1. sulvanite copper niobium sulfide, substitutional Mg impurity at the Cu site: r2SCAN with HSE06 band edges unpaired electrons (charge -1) 2
2. Fe<sub>7</sub>O<sub>4</sub>(PO<sub>4</sub>)<sub>4</sub> (space group P-1): r2SCAN+U shifted to the HSE06 gap direct absorption at 589 nm 2.2 per μm
3. Cu4Au (space group C2/m), 197Au Mössbauer spectrum: r2SCAN quadrupole splitting (Au) -0.97 mm/s, field gradient Vzz (Au) -9.06 ×10²¹ V/m², field gradient's asymmetry (Au) 0.25
4. SrZnAsF (space group P4/nmm), Co on Zn's site, in the growth that favours it most: r2SCAN with HSE06 band edges formation energy with Fermi level at valence band top (charge +1) 0.51 eV
5. MgCr<sub>4</sub>S<sub>8</sub> (space group R-3m): r2SCAN with spin–orbit coupling magnetic anisotropy constant 0.15 MJ/m³, magnetic anisotropy energy 0.054 meV per magnetic atom, magnetic anisotropy field 0.75 T, magnetic hardness parameter 0.87, bound on the energy product 48 kJ/m³
6. SrAgP (space group P6<sub>3</sub>/mmc), interstitial H atom: DD-RSH-CAM (remark: further charges may be stable) transition level above valence band (+1/-1) 0.09 eV, transition level below conduction band (+1/-1) 0.76 eV
7. Y<sub>6</sub>OsCl<sub>10</sub> (space group P-1): r2SCAN+rVV10 energy of formation -2.19 eV/atom
8. ZnAl2TeSe3 (space group P1): r2SCAN+rVV10 rms displacement along one axis at 298 K (Zn) 0.116 Å, rms displacement along one axis at 298 K (Al) 0.102 Å, rms displacement along one axis at 298 K (Te) 0.100 Å, rms displacement along one axis at 298 K (Se) 0.102 Å
9. CaSc3Fe (space group Pm-3m): r2SCAN magnon bandwidth 334 meV
10. junction between In<sub>0.3125</sub>Al<sub>0.5</sub>Ga<sub>0.1875</sub>N and Al<sub>x</sub>Ga<sub>1−x</sub>N (x = 0.4375), coherently strained to (10−10)-oriented GaN: HSE06 with spin–orbit coupling (remark: this method failed a lab check: barrier for holes) hole barrier from the first layer into the second 0.205 eV
11. Zn<sub>3</sub>In<sub>2</sub>Se<sub>6</sub> (space group R3), In self-interstitial: r2SCAN+rVV10 with HSE06 band edges (remark: further charges may be stable) transition level above valence band (+3/+1) 1.45 eV, transition level below conduction band (+3/+1) 0.44 eV
12. LaTa3O9 (space group C2/m), W on Ta's site, site 4i at 0.25 0 0.73, in the growth that favours it most: r2SCAN with HSE06 band edges (remark: further charges may be stable) formation energy with Fermi level at valence band top (charge +1) -2.96 eV, formation energy with Fermi level at valence band top (charge 0) 0.25 eV, formation energy with Fermi level at valence band top (charge -1) 4.25 eV